[r²SCAN+rVV10] NbBi2 (space group I4/mcm): N(E_F) with SOC = 0.67 per eV per atom
[DFT (r2SCAN)] AuScSb2 (space group #129): N(E_F) with SOC = 0.27 per eV per atom